Within rev-vdW-DF2, K5Ag2Se2Cl3 (I4/mmm) is found to have an E_f of -1.40 eV/atom.